Calculated properties

With ωB97M-V//ωB97X-D3(BJ), we obtain for dissociative electron capture by gaseous MoF5(NCO) to give MoF4(NCO) + F⁻ (remark: not checked against measurements) a 0 K thermochemical limit for the reaction of 0.04 eV.
With DFT-r2SCAN, we obtain for the C-C pair (C_O–C_O) in monoclinic zirconium(IV) oxide (charge +4, at a 3-fold site of O, C1 symmetry, local vibrational mode: the 3rd highest of 3) (remark: its lab check passed, but had no case like this) a harmonic vibrational wavenumber of 946 cm⁻¹ and a harmonic wavenumber for ¹²C → ¹³C isotopic substitution at both C sites of the defect of 930 cm⁻¹.
Calculations on C on Si's site next to interstitial H in alpha-quartz SiO2 (P3221) (charge +1, atom: O with 1 C at 1.29 Å and 1 Si at 1.70 Å, 1.3 Å from the defect) with PBEsol ΔSCF on r2SCAN geometries (remark: such values missed their lab check) yield a ΔBE(O 1s) vs. defect-free bulk of 2.84 eV.
With rev-vdW-DF2//r2SCAN+rVV10, we obtain for the reaction Ru(tmm)(CO)3 → Ru(tmm)(CO)2* + CO* (Ru(tmm)(CO)3 = tricarbonyl(trimethylenemethane)ruthenium) at a full inhibitor layer of pyrrole (bound by pyrrole → C4H4N* + ½ H2; 3.9 per nm²) on bare TiN(100) (1.78 nm² cell) (remark: not checked against measurements; the inhibitors move aside, over an unknown barrier) a ΔE, separated reactants → adsorbed products of 0.79 eV.
Calculations on a lone iridium (Ir) atom on free-standing monolayer h-BN with an isolated B vacancy, lattice stretched 4% in both in-plane directions with HSE06+rVV10 on r2SCAN+rVV10 geometries (remark: the same calculation in r2SCAN+rVV10 missed its lab check) yield a binding strength at the deepest site, measured from the isolated atom (positive if bound) of 9.58 eV, a transition-state energy relative to the isolated atom, for passage through the sheet of -8.41 eV, an energy at the most stable site relative to an adatom on the pristine sheet of -8.29 eV and an energy of the penetration transition state referenced to the adatom on the pristine sheet of -7.12 eV.
Calculations on a Hf atom (in C9H17HfN2; bonded to 2 N and 5 C, and to 2 Si of the surface) of the adsorbed product of the step HfCp(NMe2)3 → Hf(C5H5)(NMe2)2* + NMe2* on Si(100)-p(2×2) (clean, buckled dimers) (coverage 0.85 per nm²) with r2SCAN ΔSCF on r2SCAN+rVV10 geometries (remark: not checked against measurements; the product may have lower forms; less sure for a transition metal in a compound) yield an initial-state part of the Hf 4f7/2 shift (relative to Hf bonded to 3 N and 5 C in gaseous HfCp(NMe2)3) of 2.53 eV.
Calculations on the reaction Rh(CH3CH(CH2)CH3)F2* → Rh(CH3CH(CH2)CH3)F* + F* on Al/Rh-terminated RhAl(110) with rev-vdW-DF2 (remark: this method missed its lab check; further bonds break past the saddle) yield an E_a from the adsorbed reactant of 0.54 eV.
With optB88-vdW//rev-vdW-DF2, we obtain for the reaction Mo(N(CH3)2)4(g) + 8/7 HCHO(g) → Mo(s) + 24/7 HN(CH3)2(g) + 4/7 HCN(g) + 8/7 CO(g) + 4/7 CH3(g) (remark: this method missed its lab check, putting depositions too far uphill) a ZPE-uncorrected reaction energy (electronic energies only) of 1.18 eV, a free energy of reaction, ΔG_r, at 200 °C and a partial pressure of 1 bar for each gas of -1.57 eV, a free energy of reaction, ΔG_r, at 300 °C and a partial pressure of 1 bar for each gas of -2.12 eV and a free energy of reaction, ΔG_r, at 400 °C and a partial pressure of 1 bar for each gas of -2.66 eV.
Calculations on gaseous n-C4H10 (name: butane) with r2SCAN-D4//ωB97X-D3(BJ) yield an IP_ad of 9.81 eV.
With rev-vdW-DF2 on r2SCAN+rVV10 geometries, we obtain for the reaction Ge-O + H2O → Ge-OH + H-O of one molecule with one Ge-O bond in GeO2 (amorphous) (at one 1.75 Å bond picked for a low transition state, with the attacked Ge bonded to 4 O, and the leaving O to 2 Ge at an angle of 126° to the bond) (remark: barely checked against measurements; a learned potential made the glass; probably about 0.2 eV too low, to judge by coupled cluster on molecules) a transition-state energy relative to the gas-phase molecule and pristine glass of 0.02 eV and an activation barrier ΔE‡ referenced to the molecule's most stable precursor state at the bond of 0.61 eV.
Calculations on CH3CHC(O)CHCCHCHC adsorbed on the Ru(0001) surface with rev-vdW-DF2 yield a smallest bond length between C of the adsorbate and Ru of the surface of 1.99 Å, a smallest bond length between O of the adsorbate and Ru of the surface of 2.07 Å, a longest C–C bond in the adsorbed species of 1.51 Å and a d(C–O) in the adsorbate of 1.33 Å.
With transition-state theory on r2SCAN+rVV10, we obtain for the reaction C5H7O2* + H2O → Hacac + OH* at a full inhibitor layer of acetylacetone (enol) (bound by Hacac → C5H7O2* + ½ H2; 2.7 per nm²) on clean (111) facet of Cu (1.48 nm² cell, gas at 10 Pa) (remark: this method missed its lab check on layers' densities and losses; an upper limit; from a constrained structure, not a true saddle; with estimated vibrations) a log10 of the probability of reaction per gas-surface collision at 250 °C of -4.5.